DFT results

Compound & Case & Functional & Remark & Result \\
\hline
amorphous In-Ga-Zn-O (In:Ga:Zn = 10:1:1) & In atom (bonded to 6 O; 2.70 Å from the defect) at interstitial H (charge -1; as a hydroxyl; nearest metals In at 2.4 Å, In at 2.5 Å, In at 2.6 Å, In at 2.7 Å and In at 2.9 Å) & DFT (r2SCAN) & such values missed their lab check, which had only other elements; a learned potential made the glass; the structure isn't a minimum in HSE06; it may ionize in a larger cell; metals trap two of the electrons, and in HSE06 such forms are almost never as stable as charge +1; includes a lasting rearrangement of the glass & nuclear quadrupole interaction constant C_Q(¹¹⁵In) 158 MHz; electric-field-gradient (EFG) asymmetry η 0.87 \\
a-InGaZnO4 (low density, 5.53 g/cc) & In atom (bonded to 6 O at 2.08 to 2.47 Å), pristine structure from quench run 1 & r²SCAN with semicore states & such values missed their lab check, which had only other elements; a learned potential made the glass & nuclear quadrupole interaction constant C_Q(¹¹⁵In) 205 MHz \\
amorphous In2O3 & In atom (bonded to 6 O; 2.83 Å from the defect) at interstitial H (charge +1; as a hydroxyl; nearest metals In at 2.7 Å, In at 2.7 Å, In at 2.8 Å, In at 3.1 Å and In at 3.3 Å) & DFT (r2SCAN) & such values missed their lab check, which had only other elements; a learned potential made the glass; includes a lasting rearrangement of the glass; the sign means little, as η is near 1 & nuclear quadrupole interaction constant C_Q(¹¹⁵In) 121 MHz; electric-field-gradient (EFG) asymmetry η 0.92 \\
amorphous In-Ga-Zn-O (In:Ga:Zn = 2:1:1) & In atom (neighbours O at 2.12, 2.18, 2.21 and 2.31 Å; H at 1.74 Å; nearest metal Ga at 3.02 Å; 1.74 Å from the defect) at an O vacancy holding one H (charge -1; as H on metal; the missing O was bonded to 2 In and 1 Ga; nearest metals Ga at 1.5 Å, In at 1.7 Å, In at 2.3 Å, Ga at 3.8 Å and In at 3.9 Å) & HSE06 on r²SCAN geometries & such values missed their lab check, which had only other elements; a learned potential made the glass; metals trap two of the electrons, and in HSE06 such forms are almost never as stable as charge +1 & nuclear quadrupole interaction constant C_Q(¹¹⁵In) -414 MHz; electric-field-gradient (EFG) asymmetry η 0.32 \\
amorphous In-Ga-Zn-O (In:Ga:Zn = 4:1:1) & In atom (bonded to 5 O; to 6 O without the defect; 2.44 Å from the defect) at an O vacancy (charge +2; the missing O was bonded to 3 In and 1 Zn; nearest metals In at 2.4 Å, In at 2.4 Å, In at 2.5 Å, Zn at 2.5 Å and Zn at 3.2 Å) & LAK on r²SCAN geometries & such values missed their lab check, which had only other elements; a learned potential made the glass & nuclear quadrupole interaction constant C_Q(¹¹⁵In) -102 MHz \\
amorphous In-Ga-Zn oxide (In:Ga:Zn = 4:2:3) & In atom (bonded to 5 O; 3.40 Å from the defect) at interstitial H (charge -1; as a hydroxyl; nearest metals Ga at 2.2 Å, Zn at 2.2 Å, Ga at 2.5 Å, Zn at 2.6 Å and In at 3.1 Å) & DFT (r2SCAN) & such values missed their lab check, which had only other elements; a learned potential made the glass; metals trap two of the electrons, and in HSE06 such forms are almost never as stable as charge +1; includes a lasting rearrangement of the glass & nuclear quadrupole interaction constant C_Q(¹¹⁵In) -295 MHz; electric-field-gradient (EFG) asymmetry η 0.77 \\
amorphous In-Ga-Zn-O (In:Ga:Zn = 5:1:3) & In atom (bonded to 5 O; 3.67 Å from the defect) at an O vacancy holding one H (charge +1; as H on metal; the missing O was bonded to 3 In and 1 Zn; nearest metals In at 2.0 Å, In at 2.2 Å, Zn at 2.2 Å, In at 2.7 Å and In at 3.5 Å) & LAK on r²SCAN geometries & such values missed their lab check, which had only other elements; a learned potential made the glass & nuclear quadrupole interaction constant C_Q(¹¹⁵In) -158 MHz \\